crystal	symmetry	system	theory	result
La4Si2O	I4/mmm	-	vdW-DF	density of states within about 0.2 eV of the Fermi level 1.007 states/eV per atom
beta′-TaRu	-	-	BLYP	density of states within about 0.2 eV of the Fermi level 1.101 states/eV per atom; mean Fermi velocity 4.586 10⁵ m/s
CaAu4In2Sn	R-3m	-	SOGGA	density of states within about 0.2 eV of the Fermi level 0.362 states/eV per atom
Hf4InBi	Cmmm	-	r²SCAN	density of states within about 0.2 eV of the Fermi level 0.512 states/eV per atom
In5N2Sb3	Imm2	ε = +1.6% along [010], all other strain components zero	MS1	density of states within about 0.2 eV of the Fermi level 0.257 states/eV per atom
platinum ditelluride	P-3m1	-	r²SCAN	density of states within about 0.2 eV of the Fermi level 0.384 states/eV per atom; mean Fermi velocity 5.038 10⁵ m/s
NiAgCu6	Pmm2	(010) plane strained biaxially by +1%	r2SCAN+SOC	density of states within about 0.2 eV of the Fermi level 0.380 states/eV per atom
SrAuSn2	Cmcm	-	vdW-DF-cx	density of states within about 0.2 eV of the Fermi level 0.354 states/eV per atom